First-principles data

With DFT-r2SCAN, we obtain for CoMnB<sub>8</sub> (P2/m) a modulus of elasticity in shear of 208 GPa and a tensile modulus of 498 GPa.